Task: estimate the r2SCANh result for triclinic ScBi6La17O36 in No. 1.
Answer: net magnetic moment 0.00 μB/atom

Q: What does r2SCAN meta-GGA give for orthorhombic PdYTm in No. 62 (remark: 4f moments left out)?
A: The net magnetic moment is 0.00 μB/atom.

Q: What does HSE06 hybrid DFT give for gamma-copper molybdate (remark: the magnetic order is undecided)?
A: The net magnetic moment is 0.00 μB/atom.

Q: What does r2SCAN meta-GGA give for hexagonal Al4Ni2Sc3 in No. 174?
A: The net magnetic moment is 0.00 μB/atom.

Q: What does r2SCAN meta-GGA give for cubic AlRu4Sc3 in No. 229?
A: The net magnetic moment is 0.00 μB/atom.

Q: What does r2SCAN+U+rVV10 give for monoclinic WMnYRbO6 in No. 4?
A: The net magnetic moment is 0.00 μB/atom.

Task: estimate the HSE06 hybrid DFT result for rhombohedral TlGe3SbTe5 in No. 160.
Answer: net magnetic moment 0.00 μB/atom

Task: estimate the r2SCAN meta-GGA result for Sc3TaO7 in C2221.
Answer: net magnetic moment 0.00 μB/atom

Q: What does r2SCAN+rVV10 give for orthorhombic CuK2Sb in No. 63?
A: The net magnetic moment is 0.00 μB/atom.

Task: estimate the r2SCAN meta-GGA result for BiIrSe in P213.
Answer: net magnetic moment 0.00 μB/atom

Q: What does r2SCAN+rVV10 give for tetragonal Sc5Se4S in No. 87?
A: The net magnetic moment is 0.00 μB/atom.

Task: estimate the r2SCAN meta-GGA result for C15 Ru2La in No. 227 (remark: the magnetic order is undecided).
Answer: net magnetic moment 0.00 μB/atom

Task: estimate the r2SCAN+rVV10 result for monoclinic IrZnB4C16N16 in No. 12 (remark: the magnetic order is undecided).
Answer: net magnetic moment 0.03 μB/atom

Q: What does r2SCAN+rVV10 give for tetragonal ScLiSb in No. 129?
A: The net magnetic moment is 0.00 μB/atom.

Task: estimate the r2SCAN meta-GGA result for orthorhombic In5Mn2Hf4 in No. 55.
Answer: net magnetic moment 0.49 μB/atom

Task: estimate the r2SCANh result for VAl35As18P18 in Pm (remark: the magnetic order is undecided).
Answer: net magnetic moment 0.03 μB/atom

When Fe10YSi2 (ThMn12 type, I4/mmm) is measured, the saturation moment per atom is 1.082 μB (77 K).
Q: What does r2SCAN meta-GGA give for orthorhombic Fe10YSi2 in No. 71?
A: The net magnetic moment is 1.86 μB/atom.

Q: What does r2SCAN+rVV10 give for rhombohedral Na2CoC2O6 in No. 148?
A: The net magnetic moment is 0.00 μB/atom.

Q: What does r2SCAN meta-GGA give for tetragonal ZnPd15Th4 in No. 123?
A: The net magnetic moment is 0.00 μB/atom.

Task: estimate the r2SCAN meta-GGA result for orthorhombic perovskite lanthanum yttrium oxide.
Answer: net magnetic moment 0.00 μB/atom

Q: What does r2SCANh give for tetragonal TiZr3Ba4O12 in No. 107?
A: The net magnetic moment is 0.00 μB/atom.

Q: What does HSE06 hybrid DFT give for monoclinic lanthanum metaborate in No. 15?
A: The net magnetic moment is 0.00 μB/atom.

Task: estimate the r2SCAN+rVV10 result for diindium pentatelluride(II).
Answer: net magnetic moment 0.00 μB/atom

Q: What does r2SCAN+rVV10 give for CaBi2 in Cmcm?
A: The net magnetic moment is 0.00 μB/atom.